Computed values

At the PBEsol level, HfCuSn in P4/nmm shows a resistivity ρ at 300 K of 25.8 uOhm cm.
At the PBEsol level, Hf$_{4}$InGeN$_{2}$ in P-6m2, no. 187 shows a resistivity ρ at 300 K of 27.0 uOhm cm.
According to r2SCAN, ZrCuZn$_{2}$ in F-43m, no. 216 (in the unit cell of ZrAuZn$_{2}$) (remark: doubtful) has a resistivity ρ at 300 K of 30.2 uOhm cm.
According to PBEsol, V$_{2}$CuGa in Pmmm, no. 47 has a resistivity ρ at 300 K of 21.9 uOhm cm.
According to r2SCAN, Ni$_{2}$GaAl in P4/mmm, no. 123 has a resistivity ρ at 300 K of 7.5 uOhm cm.
At the r2SCAN level, TiRhSn in P6$_{3}$/mmc, no. 194 (in the unit cell of TiRhGe) shows a resistivity ρ at 300 K of 17.8 uOhm cm.
At the PBEsol level, V$_{4}$AuGa in Cmmm, no. 65 shows a resistivity ρ at 300 K of 65.4 uOhm cm.
At the PBEsol level, Sc$_{2}$S in P6$_{3}$mc, no. 186 (remark: doubtful) shows a resistivity ρ at 300 K of 102.6 uOhm cm.
According to PBEsol, BaInAl$_{2}$Ge in Imm2, no. 44 has a resistivity ρ at 300 K of 31.7 uOhm cm.
According to PBEsol, MoN in P63/mmc (-0.75% uniaxial strain along [0001]) has a resistivity ρ at 300 K of 14.9 uOhm cm.
At the r2SCAN level, MgTaRh$_{2}$ in I4/mmm, no. 139 shows a resistivity ρ at 300 K of 21.2 uOhm cm.
According to r2SCAN, BaAlIn3 in I4mm has a resistivity ρ at 300 K of 21.2 uOhm cm.